| formula | space group | system | method | result |
|---|---|---|---|---|
| Ag3NOF10 | No. 1 | - | DFT-HSE06 | theoretical direct band gap 2.76 eV |
| Bi2Te3 (bismuth(III) telluride) | No. 164 | - | vdW-DF-cx | total magnetic moment per atom 0.00 Bohr magnetons per atom |
| Cd3Sb2O8 | No. 88 | (112)-oriented surface | DFT-r2SCAN | γ_surf 1.08 J/m2 |
| PdAu4Be5 | No. 123 | - | DFT-r2SCAN | Allen-Dynes logarithmic average frequency ω_ln calculated with the r2SCAN functional 12.7 meV; clean-limit London penetration depth (r2SCAN) 30 nm; intrinsic coherence length ξ_0 from r²SCAN 305 nm; relative width of the superconducting gap distribution on the Fermi surface (r2SCAN functional) 29 %; λ⟨ω²⟩ (r2SCAN) 360 meV² |
| K3Na2LiAsP17 | P1 | - | DFT-HSE06 | theoretical energy gap 2.31 eV |
| K3Ni2SbO6 | No. 12 | - | r2SCAN+U | average volume per atom 12.8 Å³/atom |
| (NO)(BF4) (nitrosyl tetrafluoroborate) | No. 62 | - | the Bethe-Salpeter equation for an X-ray absorption spectrum (on r2SCAN's bands) | σ_abs at the first O K-edge XAS peak (BSE) 9.52 Mb |
| ZnGaPS | No. 156 | - | DFT-HSE06 | n-type Fermi surface complexity factor N_v*K* from HSE06 14.5; HSE06 electron effective mass along the lightest direction 0.25 mₑ; maximum eigenvalue of the electron effective mass tensor at the HSE06 level 24.74 mₑ; minimum vertical separation between the two lowest conduction bands near the CBM (HSE06) 0.31 eV; assured electron complexity factor (HSE06) 2.5; assured DOS mass m_d* for electrons from HSE06 0.49 mₑ |